Simulation summary

Crystal, Symmetry, Functional, Density of states within about 0.4 eV of the Fermi level [states/eV per atom], Energy relative to the P-62m structure [meV/atom]
ZrRuSi, P21/m, DFT-HSE06, 0.387, 65.27